Computed values

Calculations on Si on Al's site near the interface of Al2O3 on Si(001) (1.6 Å into the amorphous Al2O3 from interface 2, the lower (001) face of Si against Al2O3, at a site bonded to 4 O) with HISS (remark: one site in one model; one charge is only metastable; the glass itself may hold the carrier; the same calculation in HSE06 missed its lab check) yield a transition level above valence band of Si (+1/-1) of 1.86 eV.
Calculations on a Si vacancy near the interface of Si3N4 on Si(111) (1.7 Å into the Si from interface 1, at a site bonded to 4 Si) with HISS (remark: one site in one model; one charge is only metastable; the same calculation in HSE06 missed its lab check) yield a transition level above valence band of Si (-1/-2) of 1.52 eV.
With HISS, we obtain for W on Si's site near the interface of SiO2 on Si(001) (model 3) (1.4 Å into the amorphous SiO2 from interface 2, at a site bonded to 4 O) (remark: one site in one model; the same calculation in HSE06 missed its lab check) a transition level above valence band of Si (+1/0) of 0.36 eV.
With r2SCAN, we obtain for a B-substituted Si dangling-bond site (two Si and one O back-bonds) near the HfSiO₄/Si(001) interface (0.7 Å into the Si from interface 1, the upper (001) face of Si against HfSiO4) (remark: one site in one model; a metastable level in HSE06; a nearby site is lower; a lower state of another sort isn't counted; includes a wider rearrangement of the stack; the carrier is trapped on other atoms nearby; the same calculation in HSE06 missed its lab check) a transition level above valence band of Si (+1/0) of 0.44 eV.